First-principles data

compound	space group	case	method	result
tetragonal Hf2PtSi2	P4/mbm, no. 127	(1 0 0)-oriented surface, 9.5 Å thick	DFT-HSE06	density of states within about 0.2 eV of the Fermi level 0.286 states/eV per atom
cubic C3Sc4	I-43d, no. 220	Se-on-C substitution (SeC), 1-in-12 replacement	DFT-HSE06	theoretical widest gap near the Fermi level 0.795 eV; theoretical gap between filled and empty levels 0.000 eV